BaWO4 (C2/c), silicon incorporated on the oxygen sublattice, 1 of 16 replaced / HSE (remark: doubtful: the cells may differ in a second way, such as a distortion that only some of them made, so their differences needn't come from the stated change) / theoretical widest DOS gap near the Fermi level EF: 1.566 eV / theoretical energy gap between occupied and unoccupied states: 1.566 eV / total spin magnetic moment of the cell: 2 μB / maximum local spin moment: 0.590 μB
CaGa2O4 (Fd-3m) / GGA-PBEsol / theoretical widest DOS gap near the Fermi level EF: 2.816 eV / theoretical energy gap between occupied and unoccupied states: 2.816 eV
Mg2TeCl2 (R-3m), antimony incorporated on the tellurium sublattice, 7.69% Sb-doped / mBEEF / theoretical widest DOS gap near the Fermi level EF: 1.427 eV / theoretical energy gap between occupied and unoccupied states: 0.000 eV
chalcopyrite CdSnP2 (I-42d), arsenic incorporated on the tin sublattice, 1 of 8 replaced / HSE / theoretical widest DOS gap near the Fermi level EF: 0.657 eV / theoretical energy gap between occupied and unoccupied states: 0.000 eV; vs measured: undoped CdSnP2 (I-42d): band gap 1.14 eV
sanmartinite (ZnWO4), sulfur incorporated on the oxygen sublattice (2-fold site), 1 of 16 replaced / HSE (remark: doubtful: it relaxed to a cell whose proportions differ from the given one's by over 8%) / theoretical widest DOS gap near the Fermi level EF: 3.994 eV / theoretical energy gap between occupied and unoccupied states: 3.994 eV
Y3CuSiS7 (P6_3), chlorine incorporated on the sulfur sublattice (site 1 of 3), 1 of 28 replaced / HSE / theoretical widest DOS gap near the Fermi level EF: 2.636 eV / theoretical energy gap between occupied and unoccupied states: 0.000 eV
ordered Mg0.25Hg0.75S (P-43m) / HSE / theoretical widest DOS gap near the Fermi level EF: 1.385 eV / theoretical energy gap between occupied and unoccupied states: 1.385 eV
scheelite-type LuVO4, strontium incorporated on the lutetium sublattice, 1 of 4 replaced / HSE / theoretical widest DOS gap near the Fermi level EF: 3.468 eV / theoretical energy gap between occupied and unoccupied states: 0.292 eV / total spin magnetic moment of the cell: 1 μB / maximum local spin moment: 0.312 μB; vs measured: undoped LuVO4 (I41/amd): band gap 3.8 eV (single crystal)